{"formula": "Sn2CuPt", "sg": "P-3m1", "xc": "WC", "enthalpy of formation [eV atom⁻¹]": -0.3}
{"formula": "ordered Cd0.25Zn0.75S0.5Se0.5", "sg": "R3m", "case": "+2.4% (11-20) biaxial strain", "xc": "HSE06", "computed min. direct gap [eV]": 2.073}